Calculated properties

When germanium on the silicon site next to an oxygen interstitial defect in β-silicon nitride (space group P6$_{3}$/m, no. 176) (charge -1, spin 1/2, about C1 symmetry, nucleus: Si with 4 N at 1.71 to 1.74 Å, 2.84 Å from the atom with the most spin) is calculated with r²SCAN on HSE06 geometries (remark: this charge is never the stable one; the isotropic part lacks core polarization), the isotropic ²⁹Si hyperfine coupling a is 3.16 MHz and the axial ²⁹Si hyperfine coupling b (A∥ = a + 2b) is -0.90 MHz.

When C on Si's site next to S on Si's site in diamond cubic Si (space group Fd-3m) (charge +1, spin 1/2, about C3v symmetry, nucleus: Si with 4 Si at 2.35 to 2.37 Å, 3.37 Å from the atom with the most spin, mean of 3 alike) is calculated with r²SCAN on HSE06 geometries (remark: sensitive to the k-mesh; rough, as it's sensitive to the k-mesh; the isotropic part lacks core polarization), the isotropic ²⁹Si hyperfine coupling a is -34.7 MHz and the axial ²⁹Si hyperfine coupling b (A∥ = a + 2b) is -6.18 MHz.

When a vacant silicon site in zinc-blende silicon carbide (3C polytype, charge -1, spin 3/2, about Td symmetry, nucleus: Si with 4 C at 1.88 to 1.89 Å, 3.58 Å from the atom with the most spin, mean of 6 alike) is calculated with PBEsol on HSE06 geometries (remark: the isotropic part lacks core polarization), the isotropic ²⁹Si hyperfine coupling a is 0.41 MHz and the axial ²⁹Si hyperfine coupling b (A∥ = a + 2b) is -0.12 MHz.